crystal, space group, case, functional, remark, result
HfZr₃Se₆S₂, -, nanosheet, DFT (r2SCAN), -, EA 5.22 eV
VSnSe₄, -, "nanosheet, uniaxial strain of +2% parallel to the shortest primitive vector", DFT (PBEsol), -, a-axis length 3.533 Å; lattice parameter b 6.554 Å; avg. NN distance r_NN 2.526 Å; vertical distance between the top and bottom atoms 3.100 Å; smallest first-neighbour distance of selenium 2.468 Å; maximum first-shell bond length around selenium 2.715 Å
HfMoTe₄, "Pm, #6", -, DFT-LDA, doubtful: it includes the strain energy of another functional's geometry, E_form -0.43 eV atom⁻¹
strontium zirconium trioxide, "R3m, #160", using the SrTiO₃ cell parameters, DFT (PBE), -, minimum optical phonon frequency ω_min at the Γ point (imaginary modes negative) -131.5 cm^-1
CoPd₂Au₂Cu, "Pm, #6", -, PET-OMat-S (machine-learned potential), -, bulk modulus 146 GPa
titanium monosilicide, "Cmmm, #65", +0.5% (010) biaxial strain, DFT (PBEsol), -, volume 14.2 Å3/atom
RuCo₁₁, "Pmm2, #25", -3% (001) biaxial strain, DFT (PBE), -, maximum first-shell bond length around cobalt 2.586 Å; relative change in the (001) interplanar spacing 2.457 %
ScGaAl₂Sb₄, "P4/mmm, #123", -, SevenNet-0 (machine-learned potential), -, Hill shear modulus 17.38 GPa; E_VRH 47.14 GPa; second-order elastic constant C11 87.75 GPa; second-order elastic constant C12 70.46 GPa; second-order elastic constant C13 21.78 GPa; second-order elastic constant C33 94.52 GPa